{"compound": "CH3O-covered Ni-terminated δ-Ni2Si(100), indexed with b < a < c", "system": "A = 1.05 nm²", "method": "rev-vdW-DF2", "remark": "not checked against measurements", "mean formation energy per adsorbate (1.0 per nm², against CH4(g), H2O(g) and H2(g)) [eV]": 0.33, "mean formation energy per adsorbate (2.9 per nm², against CH4(g), H2O(g) and H2(g)) [eV]": 0.34, "mean formation energy per adsorbate (3.8 per nm², against CH4(g), H2O(g) and H2(g)) [eV]": 0.37, "mean formation energy per adsorbate (5.7 per nm², against CH4(g), H2O(g) and H2(g)) [eV]": 0.49, "mean formation energy per adsorbate (7.6 per nm², against CH4(g), H2O(g) and H2(g)) [eV]": 0.57, "mean formation energy per adsorbate (10.5 per nm², against CH4(g), H2O(g) and H2(g)) [eV]": 0.98}